Simulation summary

Within LAK, rhombohedral ordered MgSe₀.₅Te₀.₅ (R3̄m) (-0.5% uniaxial strain along [1-100]) is found to have a volume of 23.8 Å³/atom.
Within GGA-PBEsol, orthorhombic ordered Sn₀.₇₅Ge₀.₂₅C (Amm2) (remark: doubtful) is found to have a mean electronic relative permittivity of 9.199 and a long-wavelength refractive index (mean over directions) of 3.033.
Within PET-OMat-S (machine-learned potential), monoclinic MgSbS₂I (C2/m) is found to have an elastic Debye temperature of 232.6 K.
Within HSE, orthorhombic ordered Cs₀.₅Li₀.₅CuBr₂ (I222) (+0.5% uniaxial strain along [100]) is found to have a computed smallest direct gap of 4.288 eV.
Within rev-vdW-DF2, triclinic HfZr₂Se₃S₃ (P1) is found to have a computed band gap of 0.49 eV.
Within HSE, CsTlHgS2 (P2/c) is found to have a volume of 38.8 Å³/atom.
Within SevenNet-0 (machine-learned potential), rhombohedral K₃RbMgAs₂ (R3m) is found to have a lowest optical phonon at the zone centre (negative if imaginary) of 36.17 cm⁻¹.
Within GGA-PBEsol, YAl2B2N5 (Imm2) (remark: without LO-TO splitting) is found to have a top optical phonon of 907 cm-1.
monoclinic CsAgCdO₂ (C2/m) was studied in GGA-PBEsol (remark: without LO-TO splitting), where its top optical phonon equals 514 cm-1.
orthorhombic Mo₂Cu₃Ag₃ (Amm2) was studied in HSE, where its computed band gap equals 0.00 eV.
hexagonal CuZnGa (P6̄2m) was studied in GGA-PBEsol, where its computed band gap equals 0.00 eV.
Within DD-r²SCANH, LiCa2PSe (P4/mmm) (-3% biaxial strain in the (001) plane) is found to have a computed band gap of 2.61 eV.